Relaxed structures from a DFT study of CH3CNCH3 adsorbed on Al/Cu-terminated θ-CuAl2(101)

They can include metastable forms and reference structures, such as a clean host or a free molecule. Learned potentials proposed many of the starting structures, and made any amorphous part.

A slab (Al48C3Cu24H6N), relaxed in rev-vdW-DF2 with the first 30 atoms held:
82
Lattice="12.0884 0 0 -3.0221 11.6434 0 0 0 22.5" pbc="T T F"
Al 3.979 2.763 6
Al 10.023 2.763 6
Al 0.957 6.644 6
Al 7.001 6.644 6
Al -2.065 10.525 6
Al 3.979 10.525 6
Cu 0 1.254 6.348
Cu 6.044 1.254 6.348
Cu 3.022 5.135 6.348
Cu 9.066 5.135 6.348
Cu 0 9.016 6.348
Cu 6.044 9.016 6.348
Al 0.957 3.626 6.696
Al 7.001 3.626 6.696
Al 3.979 7.507 6.696
Al 10.023 7.507 6.696
Al 0.957 11.388 6.696
Al 7.001 11.388 6.696
Al 2.065 1.235 7.896
Al 8.11 1.235 7.896
Al -0.957 5.116 7.896
Al 5.088 5.116 7.896
Al 2.065 8.997 7.896
Al 8.11 8.997 7.896
Cu 3.022 3.607 8.244
Cu 9.066 3.607 8.244
Cu 0 7.488 8.244
Cu 6.044 7.488 8.244
Cu 3.022 11.369 8.244
Cu 9.066 11.369 8.244
Al 5.083 2.092 8.591
Al 11.106 2.08 8.587
Al 2.031 5.942 8.607
Al 8.081 5.96 8.595
Al -0.979 9.841 8.583
Al 5.079 9.855 8.585
Al 3.956 7.481 9.672
Al 10.033 7.452 9.741
Al 0.959 11.33 9.742
Al 0.957 3.553 9.76
Al 7.037 3.573 9.771
Al 7.018 11.324 9.753
Cu 3.003 2.04 10.135
Cu 9.053 2.033 10.149
Cu 2.998 9.809 10.132
Cu 9.044 9.796 10.136
Cu -0.038 5.914 10.152
Cu 6.033 5.913 10.182
Al 0.949 0.494 10.501
Al 7.032 0.455 10.47
Al 3.995 4.38 10.527
Al 7.013 8.207 10.526
Al 0.95 8.268 10.493
Al 9.918 4.405 10.589
Al 5.024 1.905 11.63
Al 11.081 2.003 11.634
Al -1.005 9.76 11.647
Al 2.05 5.914 11.665
Al 5.013 9.719 11.682
Al 8.005 5.923 11.845
Cu 3.009 0.421 12.027
Cu 9.107 0.365 12.024
Cu 6.071 4.16 12.047
Cu 0.019 4.315 12.027
Cu 2.981 8.225 12.017
Cu 9.112 8.205 12.031
Al 4.837 6.734 12.194
Al 7.67 2.341 12.345
Al 1.651 2.515 12.335
Al -1.334 6.434 12.328
Al 7.712 10.242 12.338
Al 1.653 10.309 12.337
C 6.99 5.537 13.59
N 5.724 5.975 13.73
H 8.703 4.633 14.537
C 7.727 5.058 14.809
H 4.029 6.347 14.913
C 5.036 5.926 15.028
H 7.167 4.303 15.385
H 4.947 4.888 15.385
H 7.909 5.917 15.481
H 5.583 6.513 15.782

A slab (Al48C3Cu24H6N), relaxed in rev-vdW-DF2 with the first 30 atoms held:
82
Lattice="12.0884 0 0 -3.0221 11.6434 0 0 0 22.5" pbc="T T F"
Al 3.979 2.763 6
Al 10.023 2.763 6
Al 0.957 6.644 6
Al 7.001 6.644 6
Al -2.065 10.525 6
Al 3.979 10.525 6
Cu 0 1.254 6.348
Cu 6.044 1.254 6.348
Cu 3.022 5.135 6.348
Cu 9.066 5.135 6.348
Cu 0 9.016 6.348
Cu 6.044 9.016 6.348
Al 0.957 3.626 6.696
Al 7.001 3.626 6.696
Al 3.979 7.507 6.696
Al 10.023 7.507 6.696
Al 0.957 11.388 6.696
Al 7.001 11.388 6.696
Al 2.065 1.235 7.896
Al 8.11 1.235 7.896
Al -0.957 5.116 7.896
Al 5.088 5.116 7.896
Al 2.065 8.997 7.896
Al 8.11 8.997 7.896
Cu 3.022 3.607 8.244
Cu 9.066 3.607 8.244
Cu 0 7.488 8.244
Cu 6.044 7.488 8.244
Cu 3.022 11.369 8.244
Cu 9.066 11.369 8.244
Al 5.065 2.076 8.581
Al 11.122 2.094 8.58
Al 2.04 5.961 8.587
Al 8.11 5.971 8.597
Al -0.983 9.839 8.588
Al 5.067 9.837 8.617
Al 6.998 3.563 9.736
Al 0.962 11.332 9.739
Al 7.01 11.365 9.699
Al 0.976 3.563 9.752
Al 3.975 7.436 9.761
Al 10.059 7.455 9.798
Cu 3 2.035 10.135
Cu 9.043 2.045 10.131
Cu -0.012 5.914 10.144
Cu 6.025 5.918 10.139
Cu 2.976 9.793 10.149
Cu 9.07 9.788 10.176
Al 0.963 0.447 10.529
Al 6.994 0.503 10.485
Al 10.053 4.338 10.464
Al 3.97 4.374 10.5
Al 7 8.244 10.502
Al 0.837 8.29 10.597
Al 5.044 1.999 11.636
Al 8.043 5.764 11.638
Al 2.008 5.887 11.626
Al 11.068 1.961 11.657
Al 5.023 9.781 11.669
Al -1.077 9.843 11.852
Cu 3.072 0.453 12.027
Cu 9.029 0.454 12.008
Cu 0.042 4.249 12.018
Cu 6.025 4.299 12.028
Cu 3.022 8.191 12.03
Cu 9.015 8.028 12.054
Al 7.718 10.415 12.191
Al 1.66 2.476 12.34
Al 7.7 2.548 12.327
Al 4.657 6.388 12.339
Al 1.672 10.312 12.322
Al -1.413 6.209 12.35
N -2.009 9.461 13.58
C 8.747 9.558 13.7
H -0.156 8.892 14.402
C -1.195 9.038 14.729
H 6.987 9.271 14.905
C 8.079 9.215 15
H -1.564 8.099 15.167
H 8.346 8.201 15.344
H -1.214 9.825 15.5
H 8.389 9.921 15.792

A slab (Al48C3Cu24H6N), relaxed in rev-vdW-DF2 with the first 30 atoms held:
82
Lattice="12.0884 0 0 -3.0221 11.6434 0 0 0 22.5" pbc="T T F"
Al 3.979 2.763 6
Al 10.023 2.763 6
Al 0.957 6.644 6
Al 7.001 6.644 6
Al -2.065 10.525 6
Al 3.979 10.525 6
Cu 0 1.254 6.348
Cu 6.044 1.254 6.348
Cu 3.022 5.135 6.348
Cu 9.066 5.135 6.348
Cu 0 9.016 6.348
Cu 6.044 9.016 6.348
Al 0.957 3.626 6.696
Al 7.001 3.626 6.696
Al 3.979 7.507 6.696
Al 10.023 7.507 6.696
Al 0.957 11.388 6.696
Al 7.001 11.388 6.696
Al 2.065 1.235 7.896
Al 8.11 1.235 7.896
Al -0.957 5.116 7.896
Al 5.088 5.116 7.896
Al 2.065 8.997 7.896
Al 8.11 8.997 7.896
Cu 3.022 3.607 8.244
Cu 9.066 3.607 8.244
Cu 0 7.488 8.244
Cu 6.044 7.488 8.244
Cu 3.022 11.369 8.244
Cu 9.066 11.369 8.244
Al 5.08 2.099 8.59
Al 11.115 2.078 8.594
Al 2.075 5.979 8.595
Al 8.109 5.96 8.588
Al -0.971 9.83 8.606
Al 5.053 9.839 8.589
Al 0.963 3.581 9.748
Al 0.929 11.373 9.678
Al 7.031 3.551 9.761
Al 10.043 7.44 9.767
Al 3.994 7.454 9.827
Al 7.01 11.319 9.754
Cu 9.056 2.031 10.144
Cu 2.996 2.062 10.117
Cu 0.001 5.934 10.144
Cu 6.055 5.898 10.124
Cu 2.993 9.813 10.187
Cu 9.067 9.807 10.15
Al 0.936 0.524 10.491
Al 7.002 0.484 10.514
Al 4.019 4.346 10.475
Al 10.033 4.376 10.508
Al 7.047 8.228 10.498
Al 1.01 8.266 10.561
Al 2.063 5.854 11.608
Al 5.097 9.755 11.577
Al 4.997 1.978 11.693
Al 11.076 2.008 11.67
Al 8.071 5.873 11.654
Al -0.946 9.803 11.654
Cu 9.098 0.412 12.038
Cu 2.961 0.487 11.991
Cu 0.023 4.323 12.031
Cu 6.096 4.251 12.027
Cu 9.115 8.197 12.037
Cu 3.134 8.159 12.148
Al 1.833 10.684 12.217
Al 1.659 2.557 12.339
Al 4.739 6.292 12.322
Al -1.35 6.399 12.345
Al 7.74 10.289 12.343
Al 7.72 2.477 12.357
C 2.877 8.974 13.919
N 2.398 10.2 13.964
H 4.761 0.281 14.954
H 3.539 7.252 15.042
C 3.216 8.285 15.206
C 2.198 10.958 15.203
H 4.03 8.826 15.722
H 3.162 11.138 15.702
H 2.35 8.287 15.892
H 1.535 10.421 15.899

A slab (Al48C3Cu24H6N), relaxed in rev-vdW-DF2 with the first 30 atoms held:
82
Lattice="12.0884 0 0 -3.0221 11.6434 0 0 0 22.5" pbc="T T F"
Al 3.979 2.763 6
Al 10.023 2.763 6
Al 0.957 6.644 6
Al 7.001 6.644 6
Al -2.065 10.525 6
Al 3.979 10.525 6
Cu 0 1.254 6.348
Cu 6.044 1.254 6.348
Cu 3.022 5.135 6.348
Cu 9.066 5.135 6.348
Cu 0 9.016 6.348
Cu 6.044 9.016 6.348
Al 0.957 3.626 6.696
Al 7.001 3.626 6.696
Al 3.979 7.507 6.696
Al 10.023 7.507 6.696
Al 0.957 11.388 6.696
Al 7.001 11.388 6.696
Al 2.065 1.235 7.896
Al 8.11 1.235 7.896
Al -0.957 5.116 7.896
Al 5.088 5.116 7.896
Al 2.065 8.997 7.896
Al 8.11 8.997 7.896
Cu 3.022 3.607 8.244
Cu 9.066 3.607 8.244
Cu 0 7.488 8.244
Cu 6.044 7.488 8.244
Cu 3.022 11.369 8.244
Cu 9.066 11.369 8.244
Al 5.096 2.098 8.594
Al 11.131 2.079 8.588
Al 2.05 5.949 8.606
Al 8.075 5.957 8.589
Al -0.974 9.841 8.594
Al 5.081 9.861 8.591
Al 3.95 7.49 9.678
Al 0.963 11.343 9.749
Al 0.976 3.56 9.767
Al 7.015 3.573 9.827
Al 10.031 7.438 9.754
Al 7.031 11.314 9.761
Cu 9.076 2.017 10.124
Cu 3.022 2.052 10.144
Cu 2.997 9.824 10.117
Cu 9.056 9.793 10.144
Cu 0 5.926 10.15
Cu 6.015 5.932 10.188
Al 0.967 0.495 10.508
Al 7.042 0.465 10.476
Al 10.069 4.348 10.498
Al 7.002 8.248 10.514
Al 0.936 8.286 10.491
Al 4.03 4.386 10.559
Al 5.084 1.971 11.605
Al 8.118 5.872 11.581
Al 11.093 1.992 11.655
Al 2.076 5.922 11.653
Al 4.996 9.741 11.695
Al -1.012 9.77 11.67
Cu 3.045 0.442 12.031
Cu 9.117 0.371 12.028
Cu 0.048 4.317 12.037
Cu 2.961 8.249 11.99
Cu 9.098 8.175 12.038
Cu 6.151 4.276 12.147
Al 4.863 6.811 12.218
Al 7.762 2.416 12.322
Al 1.673 2.518 12.345
Al -1.327 6.409 12.343
Al 1.659 10.319 12.339
Al 7.721 10.241 12.357
C 5.851 5.068 13.92
N 5.388 6.3 13.971
H 6.462 3.322 15.035
H 4.719 8.016 14.969
C 6.133 4.352 15.206
C 5.148 7.036 15.216
H 5.235 4.34 15.85
H 6.922 4.88 15.773
H 6.093 7.185 15.761
H 4.445 6.498 15.87

A slab (Al48C3Cu24H6N), relaxed in rev-vdW-DF2 with the first 30 atoms held:
82
Lattice="12.0884 0 0 -3.0221 11.6434 0 0 0 22.5" pbc="T T F"
Al 3.979 2.763 6
Al 10.023 2.763 6
Al 0.957 6.644 6
Al 7.001 6.644 6
Al -2.065 10.525 6
Al 3.979 10.525 6
Cu 0 1.254 6.348
Cu 6.044 1.254 6.348
Cu 3.022 5.135 6.348
Cu 9.066 5.135 6.348
Cu 0 9.016 6.348
Cu 6.044 9.016 6.348
Al 0.957 3.626 6.696
Al 7.001 3.626 6.696
Al 3.979 7.507 6.696
Al 10.023 7.507 6.696
Al 0.957 11.388 6.696
Al 7.001 11.388 6.696
Al 2.065 1.235 7.896
Al 8.11 1.235 7.896
Al -0.957 5.116 7.896
Al 5.088 5.116 7.896
Al 2.065 8.997 7.896
Al 8.11 8.997 7.896
Cu 3.022 3.607 8.244
Cu 9.066 3.607 8.244
Cu 0 7.488 8.244
Cu 6.044 7.488 8.244
Cu 3.022 11.369 8.244
Cu 9.066 11.369 8.244
Al 5.092 2.098 8.609
Al 11.112 2.079 8.586
Al 2.035 5.967 8.575
Al 8.087 5.968 8.579
Al -0.983 9.843 8.582
Al 5.061 9.829 8.575
Al 0.961 3.563 9.75
Al 3.985 7.441 9.743
Al 10.033 7.454 9.73
Al 7.01 11.303 9.731
Al 7.032 3.618 9.769
Al 0.955 11.326 9.75
Cu 2.993 2.038 10.136
Cu 9.064 2.034 10.132
Cu -0.026 5.911 10.129
Cu 2.995 9.794 10.142
Cu 9.046 9.792 10.141
Cu 6.046 5.912 10.207
Al 7.02 0.43 10.496
Al 0.95 0.487 10.5
Al 3.926 4.391 10.488
Al 9.976 4.399 10.531
Al 7.032 8.192 10.548
Al 0.936 8.265 10.49
Al 4.995 1.936 11.62
Al 11.078 1.98 11.649
Al 1.971 5.893 11.644
Al 5.048 9.707 11.622
Al -1.015 9.762 11.655
Al 8.108 5.867 11.792
Cu 3.008 0.416 12.031
Cu 9.1 0.365 11.988
Cu 0.003 4.29 12.018
Cu 2.981 8.207 12.028
Cu 9.111 8.18 12.027
Cu 5.88 4.25 12.063
Al 7.738 2.454 12.172
Al 1.643 2.501 12.338
Al 4.574 6.411 12.304
Al -1.28 6.453 12.3
Al 7.715 10.248 12.337
Al 1.641 10.294 12.34
N 7.598 5.064 13.535
C 7.344 3.749 13.661
H 7.62 6.993 14.365
C 7.383 5.965 14.676
H 6.611 2.141 14.901
C 6.882 3.202 14.986
H 6.339 5.93 15.028
H 6.014 3.749 15.39
H 8.049 5.689 15.509
H 7.699 3.284 15.726
